According to MS1, a Se_O center (site 3 of 4) in Fe₂Bi₅O₁₂ in No. 2 (sublattice concentration 1/24) (remark: not the ground state) has a total magnetization of the cell of 14 μ_B.